Relaxed structures from a DFT study of these cases:
- an O vacancy with added H near the interface of HfO2/SiO2 on Si(001)
- an O vacancy near the interface of HfO2/SiO2 on Si(001)

They can include metastable forms and reference structures, such as a clean host or a free molecule. Learned potentials proposed many of the starting structures, and made any amorphous part.

A periodic cell (H5Hf33O129Si122, charge +1), relaxed in r2SCAN:
289
Lattice="10.8885 0 0 0 10.8885 0 1.0762 -0.3654 37.9438" pbc="T T T"
O 2.845 2.746 0.13
O 8.306 8.13 0.183
Si 9.455 9.28 0.247
Si 4.029 3.866 0.271
Si 1.584 1.747 0.401
Si 1.996 7.058 0.363
Si 4.091 9.401 0.398
Si 7.193 6.983 0.477
Si 7.506 1.81 0.553
Si 9.174 3.593 0.586
Si 0.232 8.159 1.528
Si 2.816 0.065 1.597
Si 5.667 2.792 1.638
Si 8.478 0.033 1.701
Si 3.024 5.476 1.707
Si 5.622 8.209 1.722
Si 0.092 2.78 1.836
Si 8.299 5.398 1.78
Si 4.259 1.392 2.96
Si 9.771 6.808 2.982
Si 1.518 9.547 2.983
Si 7.021 9.587 3.029
Si 6.917 4.119 3.144
Si 1.55 4.173 3.055
Si 4.334 6.822 3.114
Si 9.774 1.313 3.18
Si 5.615 0.041 4.368
Si 8.338 2.723 4.428
Si 2.915 2.752 4.361
Si 0.201 5.505 4.425
Si 2.9 8.206 4.372
Si 8.387 8.18 4.354
Si 0.245 -0.035 4.48
Si 5.636 5.485 4.521
Si 1.593 1.389 5.779
Si 6.966 1.379 5.765
Si 4.237 4.098 5.783
Si 9.719 4.111 5.766
Si 1.552 6.863 5.767
Si 7.043 6.855 5.8
Si 9.717 9.514 5.776
Si 4.269 9.561 5.753
Si 8.344 0.01 7.096
Si 5.62 2.747 7.12
Si 11.087 2.747 7.123
Si 2.894 5.487 7.115
Si 5.642 8.21 7.133
Si 11.075 8.178 7.146
Si 2.936 0.035 7.154
Si 8.38 5.468 7.161
Si 4.301 1.403 8.514
Si 9.695 1.374 8.458
Si 1.552 4.135 8.482
Si 6.978 4.095 8.488
Si 4.266 6.824 8.482
Si 9.732 6.834 8.534
Si 1.544 9.544 8.489
Si 7.008 9.572 8.499
Si 11.032 -0.001 9.819
Si 8.321 2.707 9.839
Si 2.942 2.806 9.833
Si 5.62 5.46 9.848
Si 2.916 8.19 9.85
Si 5.678 0.056 9.868
Si 11.096 5.47 9.876
Si 8.348 8.204 9.874
Si 1.548 1.393 11.06
Si 9.674 4.092 11.149
Si 1.564 6.841 11.249
Si 6.959 6.833 11.201
Si 4.319 9.558 11.169
Si 7.004 1.383 11.313
Si 4.298 4.127 11.281
Si 9.675 9.576 11.271
Si 2.942 0.095 12.395
Si 11.045 2.678 12.403
Si 8.322 5.453 12.516
Si 2.967 5.54 12.639
Si 5.635 8.204 12.595
Si 11.063 8.209 12.587
Si 8.301 -0.018 12.737
Si 5.658 2.767 12.688
Si 1.516 4.037 13.705
Si 1.636 9.63 13.755
Si 4.258 1.315 13.926
Si 9.776 1.388 13.929
Si 9.639 6.833 13.894
Si 7.014 4.19 14.044
Si 4.282 6.947 14.081
Si 6.939 9.454 14.159
Si 10.921 5.24 15
Si 2.605 2.507 15.065
Si 0.523 0.221 15.163
Si 8.722 3.035 15.206
Si 3.234 8.783 15.239
Si 6.069 5.995 15.306
Si 5.056 10.408 15.257
Si 7.952 7.621 15.392
O 1.548 1.402 15.661
O 9.776 4.24 15.77
H 0.791 5.886 16.105
O 3.089 3.34 16.381
O 8.245 2.201 16.534
O 11.101 10.263 16.546
H 5.351 -0.038 16.652
O 2.404 8.66 16.695
O 5.419 5.662 16.79
O 8.609 7.767 16.964
H 9.605 5.408 17.088
Si 1.179 9.369 17.51
Si 2.716 3.364 17.948
O 6.644 3.67 17.888
Si 7.918 2.691 18.038
O 9.949 5.764 17.952
O 1.179 3.974 18.143
Si 5.462 4.753 18.116
O 11.062 8.204 18.093
Si 9.632 7.487 18.176
O 3.971 4.227 18.538
O 2.756 1.88 18.568
O 9.349 3.341 18.566
O 1.819 10.264 18.7
Si 10.618 4.332 18.771
O 7.398 1.507 18.971
O 6.007 5.628 19.354
Si 2.068 0.765 19.523
O 8.971 7.635 19.644
O 0.605 1.382 19.907
O 6.708 10.048 19.978
Si 7.554 0.533 20.251
O 10.754 4.839 20.256
O 9.169 0.302 20.355
O 2.933 0.547 20.86
Si 6.424 5.2 20.861
Si 10.404 1.068 21.044
O 7.867 4.526 21.086
Si 9.212 7.982 21.241
Hf 6.016 8.806 21.339
O 5.315 4.159 21.453
O 10.41 8.94 21.495
O 6.426 6.672 21.561
O 7.128 1.178 21.655
O 3.273 5.748 21.661
O 4.163 8.22 21.841
O 10.044 2.447 21.888
Hf 9.726 4.477 21.897
O 9.341 6.592 22.11
O 1.568 7.688 22.135
O 7.895 8.595 22.065
O 2.885 3.13 22.153
Si 3.911 4.36 22.202
O 11.011 0.275 22.319
Si 3.035 7.181 22.36
O 5.392 10.287 22.578
Hf 3.171 1.028 22.781
Hf 0.704 9.225 23.096
O 11.322 4.825 23.154
O 2.585 9.949 23.27
Hf 7.601 6.666 23.382
Hf 6.601 0.848 23.549
O 4.925 1.956 23.578
O 1.601 1.806 23.707
O 6.498 5.023 23.824
O 3.855 4.597 23.854
O 8.888 4.868 23.949
Hf 10.45 1.527 23.972
O 8.429 1.988 24.002
O 3.37 7.214 24.034
O 5.894 7.639 24.05
Hf 4.441 9.208 24.142
Hf 1.862 3.82 24.185
O 11.488 7.827 24.641
O 10.652 10.588 24.725
Hf 10.454 6.04 24.756
O 8.765 7.471 24.812
O 6.231 10.156 24.895
O 3.724 0.33 25.038
Hf 7.513 3.606 25.023
Hf 5.053 5.926 24.989
O 11.02 3.067 25.254
O 6.6 1.677 25.544
O 1.402 5.478 25.475
Hf 4.556 2.196 25.718
O 2.732 3.001 25.896
O 5.596 4.01 25.92
Hf 2.173 7.319 26.016
O 3.729 8.776 26.034
O 6.72 6.269 26.314
O 3.777 6.03 26.506
O 8.61 9.776 26.528
O 9.812 5.995 26.621
Hf 6.824 -0.247 26.772
O 1.462 0.775 26.837
Hf 8.311 7.595 26.809
Hf 10.53 10.42 26.794
O 8.01 3.762 26.906
O 1.289 9.117 26.864
Hf 3.023 10.475 26.91
O 9.93 1.454 27.023
Hf 0.948 2.713 27.171
O 4.702 0.884 27.339
O 6.507 8.81 27.558
Hf 6.523 4.92 27.899
O 9.981 7.949 28.028
O 1.963 6.909 28.069
O 7.273 1.136 28.191
O 10.399 3.911 28.203
O 2.255 3.789 28.315
Hf 8.887 2.491 28.382
O 4.918 3.67 28.445
Hf 3.392 5.47 28.498
O 8.034 6.179 28.55
Hf 9.966 5.85 28.766
O 5.237 6.388 28.845
O 2.776 9.73 28.864
O 10.631 10.337 28.868
Hf 0.845 8.513 28.98
Hf 5.606 1.885 29.209
O 0.931 1.867 29.334
O 7.311 3.474 29.4
Hf 5.769 8.331 29.394
O 5.416 10.489 29.651
O 3.734 1.513 29.887
O 11.086 6.934 30.11
Hf 2.358 2.972 30.203
O 9.288 1.884 30.271
O 2.91 5.112 30.377
O 7.385 8.208 30.366
Hf 3.613 10.37 30.521
Hf 10.906 0.49 30.587
O 9.544 4.674 30.732
O 4.405 8.477 30.884
O 0.923 9.365 30.883
O 5.855 2.508 31.233
Hf 7.934 3.251 31.399
O 1.947 0.866 31.595
O 1.055 3.691 31.651
Si 7.715 8.404 31.938
Si 10.58 4.511 31.956
O 3.504 3.383 32.065
O 7.069 4.931 32.067
Hf 11.168 7.872 32.144
O 9.176 7.839 32.193
O 9.883 0.094 32.271
O 2.398 7.216 32.255
O 7.467 9.951 32.309
Si 4.833 2.601 32.509
Hf 2.52 5.189 32.464
O 7.809 1.707 32.619
O 11.239 5.819 32.621
O 6.5 7.591 32.749
O 3.204 9.841 32.69
Si 8.41 0.247 32.919
O 4.261 1.115 32.869
O 4.72 5.947 32.938
Si 2.744 0.48 32.988
Hf 4.055 7.958 32.962
O 9.75 3.601 33.053
Si 6.371 5.939 33.087
O 5.44 3.317 33.841
O 11.191 8.729 33.926
O 1.918 0.785 34.304
O 2.433 5.205 34.422
O 8.26 0.071 34.542
O 7.179 5.836 34.499
Si 9.972 3.446 34.718
O 3.409 7.622 34.813
O 11.498 2.89 35.053
O 8.775 2.519 35.244
O 9.248 7.473 35.232
O 3.479 2.543 35.316
O 9.631 4.921 35.27
Si 1.946 1.964 35.431
Si 5.106 2.801 35.369
Si 2.432 6.46 35.44
Si 10.744 8.146 35.357
O 6.189 1.572 35.515
Si 8.477 6.066 35.464
Si 7.803 1.248 35.552
O 11.813 6.989 35.724
O 5.43 3.811 36.61
O 10.795 9.233 36.595
O 1.849 1.279 36.897
O 2.856 5.893 36.905
O 7.855 6.001 36.963
O 8.149 0.791 37.053
H 5.815 9.608 37.131
H 10.736 3.65 37.201
O 4.083 7.901 37.87

A periodic cell (H5Hf33O129Si122, charge -1), relaxed in r2SCAN:
289
Lattice="10.8885 0 0 0 10.8885 0 1.0762 -0.3654 37.9438" pbc="T T T"
O 2.86 2.743 0.106
O 8.323 8.123 0.159
Si 4.04 3.866 0.276
Si 9.466 9.279 0.251
Si 1.6 1.746 0.408
Si 2.009 7.061 0.367
Si 4.104 9.398 0.403
Si 7.206 6.985 0.484
Si 7.515 1.809 0.559
Si 9.184 3.59 0.59
Si 0.246 8.159 1.53
Si 2.83 0.062 1.601
Si 5.678 2.791 1.641
Si 8.488 0.031 1.701
Si 3.034 5.475 1.708
Si 5.636 8.208 1.727
Si 0.107 2.779 1.839
Si 8.313 5.398 1.782
Si 4.273 1.39 2.966
Si 9.788 6.808 2.986
Si 1.531 9.543 2.99
Si 7.035 9.586 3.034
Si 6.93 4.117 3.147
Si 1.563 4.173 3.06
Si 4.347 6.817 3.118
Si 9.787 1.309 3.181
Si 5.632 0.04 4.375
Si 8.351 2.72 4.431
Si 2.929 2.752 4.366
Si 0.217 5.505 4.431
Si 2.915 8.202 4.378
Si 8.406 8.181 4.356
Si 0.256 -0.039 4.484
Si 5.648 5.48 4.525
Si 1.607 1.385 5.779
Si 6.981 1.378 5.776
Si 4.251 4.094 5.795
Si 9.735 4.106 5.769
Si 1.569 6.86 5.777
Si 7.062 6.851 5.793
Si 9.729 9.513 5.789
Si 4.288 9.556 5.757
Si 8.358 0.012 7.113
Si 0.214 2.74 7.125
Si 5.633 2.743 7.136
Si 2.91 5.484 7.132
Si 5.669 8.206 7.13
Si 2.951 0.033 7.152
Si 8.393 5.467 7.158
Si 11.09 8.175 7.155
Si 4.31 1.391 8.527
Si 9.716 1.377 8.474
Si 1.56 4.124 8.491
Si 6.997 4.099 8.491
Si 4.301 6.825 8.482
Si 9.743 6.826 8.536
Si 1.563 9.548 8.489
Si 7.024 9.564 8.509
Si 11.052 -0.006 9.83
Si 8.345 2.728 9.848
Si 2.95 2.794 9.846
Si 2.952 8.2 9.834
Si 5.683 0.037 9.881
Si 5.648 5.461 9.861
Si 11.098 5.456 9.881
Si 8.371 8.199 9.881
Si 1.552 1.392 11.091
Si 9.673 4.112 11.198
Si 1.605 6.835 11.196
Si 6.985 6.837 11.22
Si 4.33 9.543 11.205
Si 7.03 1.377 11.288
Si 4.316 4.117 11.278
Si 9.714 9.555 11.28
Si 2.936 0.08 12.434
Si 11.034 2.67 12.441
Si 2.984 5.547 12.613
Si 8.351 5.513 12.588
Si 5.672 8.197 12.63
Si 11.13 8.163 12.562
Si 8.309 -0.031 12.705
Si 5.693 2.762 12.669
Si 1.5 4.092 13.691
Si 1.63 9.603 13.797
Si 4.284 1.322 13.929
Si 9.766 1.335 13.95
Si 6.974 4.23 14.041
Si 9.687 6.924 13.95
Si 4.332 6.883 14.087
Si 7.033 9.416 14.166
Si 2.582 2.525 15.016
Si 10.893 5.251 15.046
Si 8.699 3.035 15.144
Si 0.489 0.158 15.239
Si 3.301 8.756 15.209
Si 5.122 10.384 15.213
Si 6.146 6.058 15.392
Si 9.028 8.717 15.396
O 1.522 1.432 15.587
O 9.83 4.125 15.677
H 0.825 5.825 16.144
H 4.173 4.715 16.334
O 3.046 3.375 16.391
O 8.145 2.254 16.491
H 5.367 -0.062 16.621
O 4.94 5.211 16.717
O 2.553 8.637 16.718
O 11.359 10.387 16.767
O 8.905 8.085 16.988
Si 1.373 9.335 17.601
Si 2.55 3.291 17.942
Si 7.878 2.706 18.001
O 6.472 3.529 17.998
O 10.051 5.904 18.017
O 1.054 3.91 18.099
Si 5.267 4.553 18.215
Si 9.813 7.506 18.181
O 11.275 8.21 18.236
O 2.663 1.779 18.469
O 9.226 3.457 18.535
Si 10.5 4.484 18.643
O 3.787 4.082 18.696
O 7.496 1.465 18.943
O 2.067 10.122 18.855
O 5.864 5.583 19.304
Si 2.114 0.698 19.528
O 9.046 7.734 19.644
O 0.615 1.239 19.893
O 6.696 10.072 19.989
Si 7.566 0.545 20.247
O 10.743 4.729 20.223
O 9.158 0.251 20.462
Si 6.381 5.199 20.805
O 3.002 0.649 20.88
Si 10.429 1.029 21.051
O 7.832 4.552 21.061
Si 9.217 7.989 21.225
Hf 6.016 8.807 21.302
O 5.291 4.157 21.448
O 6.379 6.667 21.508
O 7.098 1.224 21.635
O 10.361 8.967 21.633
O 3.274 5.777 21.667
Hf 9.726 4.467 21.812
O 10.058 2.417 21.892
O 4.162 8.252 21.901
O 9.341 6.581 22.092
O 7.865 8.559 22.054
O 2.847 3.171 22.186
Si 3.897 4.382 22.202
O 1.562 7.709 22.159
O 11.091 0.294 22.341
Si 3.027 7.203 22.375
O 5.424 10.284 22.573
Hf 3.16 1.057 22.793
O 11.293 4.817 23.147
Hf 0.711 9.25 23.135
Hf 7.594 6.646 23.328
O 2.607 9.975 23.288
Hf 6.594 0.867 23.521
O 4.917 1.974 23.579
O 1.603 1.831 23.75
O 6.476 5.02 23.819
Hf 10.45 1.557 23.948
O 3.851 4.618 23.859
O 8.422 2.002 23.999
O 8.864 4.877 23.958
O 5.893 7.626 24.045
O 3.357 7.221 24.051
Hf 4.457 9.207 24.117
Hf 1.854 3.844 24.177
Hf 10.437 6.047 24.726
O 11.471 7.844 24.668
O 10.641 10.62 24.733
O 8.736 7.465 24.786
O 6.235 10.165 24.887
Hf 7.515 3.622 25.012
Hf 5.052 5.94 24.987
O 3.732 0.355 25.061
O 11.006 3.085 25.262
O 6.594 1.686 25.541
O 1.387 5.496 25.464
Hf 4.555 2.214 25.719
O 2.73 3.025 25.903
O 5.6 4.026 25.935
Hf 2.167 7.331 26.009
O 3.727 8.788 26.025
O 6.709 6.287 26.327
O 3.769 6.036 26.508
O 8.614 9.782 26.521
O 9.798 6.009 26.604
Hf 6.832 -0.227 26.75
O 1.467 0.787 26.847
Hf 8.309 7.599 26.78
Hf 10.533 10.434 26.787
O 8.006 3.771 26.906
O 1.293 9.134 26.868
Hf 3.034 10.488 26.901
O 9.934 1.464 27.038
Hf 0.948 2.726 27.156
O 4.704 0.906 27.352
O 6.499 8.838 27.554
Hf 6.519 4.928 27.892
O 9.985 7.958 28.016
O 1.956 6.918 28.069
O 7.275 1.148 28.189
O 10.399 3.927 28.199
O 2.247 3.806 28.318
Hf 8.886 2.509 28.378
O 4.912 3.685 28.456
Hf 3.389 5.483 28.493
O 8.034 6.185 28.547
Hf 9.966 5.868 28.747
O 5.233 6.405 28.846
O 2.784 9.735 28.865
O 10.629 10.346 28.871
Hf 0.845 8.525 28.976
Hf 5.605 1.891 29.205
O 0.931 1.88 29.343
O 7.307 3.483 29.402
Hf 5.767 8.347 29.384
O 5.418 10.507 29.665
O 3.731 1.523 29.889
O 11.079 6.948 30.107
Hf 2.361 2.985 30.199
O 9.287 1.894 30.27
O 2.911 5.126 30.378
O 7.383 8.217 30.36
Hf 3.612 10.381 30.522
Hf 10.906 0.503 30.583
O 9.543 4.68 30.732
O 4.408 8.488 30.884
O 0.927 9.374 30.882
O 5.853 2.517 31.234
Hf 7.934 3.259 31.395
O 1.947 0.871 31.599
O 1.057 3.701 31.649
Si 7.714 8.413 31.93
Si 10.579 4.517 31.954
O 3.505 3.392 32.066
O 7.073 4.942 32.066
Hf 11.169 7.881 32.139
O 9.176 7.851 32.185
O 9.884 0.104 32.27
O 2.398 7.224 32.251
O 7.467 9.961 32.303
Si 4.834 2.61 32.51
Hf 2.517 5.196 32.46
O 7.809 1.714 32.614
O 11.239 5.827 32.617
O 6.504 7.601 32.748
O 3.208 9.848 32.693
Si 8.41 0.256 32.917
O 4.261 1.123 32.868
O 4.726 5.956 32.935
Si 2.745 0.487 32.99
Hf 4.057 7.964 32.957
O 9.755 3.606 33.052
Si 6.376 5.948 33.087
O 5.443 3.325 33.84
O 11.189 8.737 33.921
O 1.921 0.788 34.306
O 2.442 5.214 34.416
O 8.259 0.077 34.537
O 7.184 5.845 34.498
Si 9.978 3.45 34.72
O 3.413 7.629 34.806
O 11.505 2.894 35.047
O 8.778 2.521 35.234
O 9.252 7.478 35.22
O 3.483 2.55 35.304
O 9.634 4.926 35.264
Si 1.952 1.967 35.437
Si 5.11 2.807 35.373
Si 2.439 6.466 35.441
Si 10.747 8.153 35.356
O 6.193 1.575 35.506
Si 8.481 6.072 35.468
Si 7.807 1.252 35.555
O 11.816 6.991 35.705
O 5.44 3.817 36.606
O 10.805 9.236 36.59
O 1.86 1.28 36.896
O 2.862 5.901 36.899
O 8.159 0.795 37.048
O 7.86 6.005 36.962
H 5.825 9.605 37.132
H 10.734 3.637 37.196
O 4.101 7.896 37.857

A periodic cell (H5Hf33O129Si122, charge -1), relaxed in r2SCAN:
289
Lattice="10.8885 0 0 0 10.8885 0 1.0762 -0.3654 37.9438" pbc="T T T"
O 2.854 2.74 0.118
O 8.317 8.124 0.169
Si 4.035 3.863 0.282
Si 9.463 9.278 0.255
Si 1.594 1.742 0.412
Si 2.004 7.055 0.37
Si 4.099 9.394 0.406
Si 7.202 6.983 0.487
Si 7.512 1.808 0.562
Si 9.18 3.588 0.593
Si 0.242 8.155 1.532
Si 2.825 0.058 1.603
Si 5.674 2.788 1.644
Si 8.484 0.029 1.704
Si 3.029 5.472 1.712
Si 5.631 8.205 1.73
Si 0.101 2.776 1.842
Si 8.307 5.395 1.786
Si 4.268 1.386 2.966
Si 9.783 6.804 2.987
Si 1.526 9.539 2.99
Si 7.031 9.584 3.035
Si 6.925 4.113 3.149
Si 1.558 4.169 3.062
Si 4.342 6.814 3.119
Si 9.782 1.305 3.184
Si 5.626 0.036 4.374
Si 2.924 2.747 4.366
Si 8.346 2.716 4.433
Si 0.211 5.501 4.432
Si 2.91 8.198 4.378
Si 8.401 8.178 4.356
Si 0.251 -0.044 4.485
Si 5.642 5.476 4.526
Si 1.602 1.38 5.777
Si 6.975 1.374 5.776
Si 4.245 4.09 5.793
Si 9.73 4.102 5.768
Si 7.058 6.848 5.792
Si 1.563 6.856 5.777
Si 9.724 9.51 5.789
Si 4.282 9.552 5.756
Si 8.352 0.008 7.112
Si 0.209 2.734 7.122
Si 5.628 2.74 7.133
Si 2.903 5.478 7.129
Si 5.664 8.201 7.127
Si 2.946 0.029 7.15
Si 8.388 5.463 7.155
Si 11.085 8.172 7.154
Si 4.304 1.388 8.521
Si 9.71 1.374 8.471
Si 1.552 4.118 8.488
Si 6.991 4.097 8.488
Si 4.295 6.819 8.476
Si 9.736 6.822 8.532
Si 1.558 9.544 8.487
Si 7.017 9.558 8.508
Si 11.046 -0.009 9.826
Si 8.34 2.729 9.845
Si 2.942 2.787 9.842
Si 2.95 8.194 9.829
Si 5.673 0.034 9.874
Si 11.087 5.449 9.875
Si 5.641 5.457 9.856
Si 8.363 8.193 9.881
Si 1.542 1.389 11.087
Si 9.663 4.112 11.202
Si 1.594 6.828 11.181
Si 6.973 6.832 11.22
Si 4.324 9.54 11.2
Si 7.023 1.373 11.276
Si 4.309 4.113 11.27
Si 9.708 9.551 11.273
Si 2.923 0.069 12.425
Si 11.029 2.671 12.437
Si 11.122 8.153 12.549
Si 2.948 5.522 12.595
Si 8.339 5.513 12.594
Si 5.671 8.206 12.628
Si 8.301 -0.031 12.693
Si 5.666 2.735 12.657
Si 1.493 4.072 13.708
Si 1.614 9.594 13.786
Si 4.257 1.31 13.921
Si 9.766 1.325 13.933
Si 7 4.148 14.019
Si 4.242 6.926 14.031
Si 9.686 6.926 13.951
Si 7.036 9.432 14.166
Si 2.573 2.502 15.039
Si 10.892 5.252 15.045
Si 0.458 0.128 15.227
Si 8.724 2.997 15.169
Si 3.282 8.785 15.221
Si 5.118 10.393 15.208
Si 5.857 5.804 15.292
Si 9.061 8.746 15.397
O 1.503 1.391 15.55
H 6.941 6.773 15.591
O 9.818 4.132 15.669
H 0.818 5.835 16.139
O 3.051 3.304 16.384
O 8.19 2.22 16.516
H 5.357 -0.05 16.616
O 2.542 8.665 16.723
O 5.17 5.462 16.753
O 11.329 10.383 16.764
O 8.935 8.098 16.985
Si 1.372 9.372 17.616
Si 2.613 3.361 17.932
O 6.501 3.567 17.932
Si 7.889 2.737 18.01
O 10.077 5.928 18.023
O 1.094 3.961 18.093
Si 5.331 4.663 18.126
Si 9.835 7.527 18.197
O 11.288 8.247 18.273
O 9.252 3.484 18.522
O 2.715 1.876 18.556
O 3.845 4.197 18.618
Si 10.536 4.502 18.645
O 2.087 10.195 18.828
O 7.494 1.519 18.981
O 5.938 5.581 19.326
Si 2.138 0.754 19.547
O 9.052 7.747 19.65
O 0.628 1.267 19.907
O 6.711 10.091 20
O 10.759 4.738 20.23
Si 7.577 0.567 20.262
O 9.17 0.273 20.463
Si 6.398 5.192 20.824
O 3.006 0.645 20.908
Si 10.442 1.043 21.062
O 7.849 4.549 21.11
Si 9.229 7.997 21.235
Hf 6.032 8.81 21.305
O 5.304 4.156 21.47
O 6.393 6.665 21.534
O 10.376 8.975 21.635
O 7.114 1.23 21.659
O 3.284 5.778 21.683
Hf 9.748 4.477 21.823
O 10.072 2.426 21.912
O 4.18 8.253 21.918
O 9.359 6.59 22.102
O 7.878 8.566 22.062
O 2.856 3.173 22.206
Si 3.909 4.383 22.217
O 1.578 7.717 22.164
O 11.099 0.3 22.351
Si 3.041 7.204 22.386
O 5.446 10.28 22.585
Hf 3.168 1.061 22.815
Hf 0.723 9.254 23.141
O 11.31 4.83 23.162
Hf 7.605 6.641 23.335
O 2.619 9.975 23.305
Hf 6.606 0.868 23.538
O 4.93 1.976 23.595
O 1.61 1.835 23.768
O 6.489 5.018 23.841
O 3.863 4.619 23.875
Hf 10.459 1.56 23.96
O 8.432 2.001 24.018
O 8.879 4.879 23.972
O 3.368 7.221 24.063
O 5.907 7.624 24.065
Hf 4.473 9.203 24.125
Hf 1.865 3.849 24.191
Hf 10.448 6.052 24.739
O 11.483 7.847 24.675
O 10.65 10.621 24.743
O 8.745 7.467 24.797
O 6.24 10.166 24.904
Hf 7.529 3.623 25.026
Hf 5.064 5.941 25.002
O 3.737 0.364 25.075
O 11.013 3.092 25.275
O 1.396 5.5 25.482
O 6.604 1.688 25.559
Hf 4.565 2.219 25.733
O 2.739 3.029 25.919
O 5.612 4.029 25.955
Hf 2.178 7.336 26.018
O 3.736 8.793 26.035
O 6.717 6.291 26.345
O 3.778 6.041 26.522
O 8.621 9.784 26.532
O 9.805 6.011 26.617
Hf 6.84 -0.224 26.764
Hf 8.316 7.601 26.789
Hf 10.541 10.436 26.795
O 1.472 0.79 26.858
O 8.016 3.774 26.922
O 1.3 9.138 26.877
Hf 3.041 10.492 26.907
O 9.939 1.466 27.047
Hf 0.955 2.73 27.165
O 4.711 0.91 27.366
O 6.506 8.84 27.567
Hf 6.526 4.929 27.905
O 9.992 7.961 28.026
O 1.964 6.922 28.081
O 7.282 1.148 28.206
O 10.407 3.929 28.213
O 2.251 3.809 28.33
Hf 8.893 2.511 28.388
O 4.916 3.688 28.472
Hf 3.395 5.486 28.503
O 8.041 6.186 28.561
Hf 9.972 5.87 28.755
O 5.239 6.406 28.861
O 2.79 9.737 28.874
O 10.635 10.349 28.881
Hf 0.851 8.527 28.983
Hf 5.61 1.893 29.215
O 0.936 1.881 29.355
O 7.311 3.482 29.415
Hf 5.772 8.348 29.393
O 5.422 10.508 29.677
O 3.737 1.524 29.903
O 11.084 6.951 30.118
Hf 2.366 2.987 30.207
O 9.293 1.897 30.283
O 2.915 5.13 30.389
O 7.388 8.22 30.37
Hf 3.615 10.382 30.53
Hf 10.91 0.504 30.591
O 9.546 4.682 30.743
O 4.412 8.489 30.896
O 0.934 9.376 30.892
O 5.858 2.518 31.246
Hf 7.938 3.26 31.403
O 1.952 0.872 31.609
O 1.061 3.703 31.659
Si 7.718 8.415 31.939
Si 10.583 4.519 31.963
O 3.508 3.394 32.076
O 7.076 4.943 32.073
Hf 11.173 7.883 32.144
O 9.179 7.853 32.197
O 9.888 0.103 32.28
O 2.4 7.227 32.261
O 7.47 9.963 32.313
Si 4.837 2.612 32.519
Hf 2.52 5.199 32.465
O 7.814 1.716 32.626
O 11.241 5.829 32.627
O 3.214 9.851 32.706
O 6.508 7.602 32.757
Si 8.415 0.257 32.925
O 4.264 1.127 32.885
O 4.728 5.958 32.943
Si 2.749 0.488 32.999
Hf 4.06 7.966 32.964
O 9.759 3.607 33.063
Si 6.378 5.949 33.093
O 5.444 3.329 33.851
O 11.193 8.737 33.929
O 1.921 0.789 34.314
O 2.441 5.212 34.423
O 8.262 0.078 34.546
O 7.186 5.845 34.504
Si 9.979 3.451 34.728
O 3.415 7.628 34.816
O 11.505 2.895 35.059
O 8.779 2.524 35.246
O 9.254 7.478 35.229
O 3.482 2.55 35.318
O 9.636 4.927 35.275
Si 1.952 1.968 35.443
Si 5.11 2.809 35.38
Si 2.439 6.465 35.445
Si 10.75 8.152 35.361
O 6.193 1.577 35.516
Si 8.482 6.072 35.473
Si 7.807 1.253 35.559
O 11.818 6.992 35.717
O 5.437 3.816 36.616
O 10.803 9.236 36.597
O 1.856 1.278 36.902
O 2.861 5.895 36.905
O 7.858 6.005 36.967
O 8.155 0.793 37.054
H 5.822 9.6 37.136
H 10.735 3.64 37.203
O 4.094 7.893 37.865
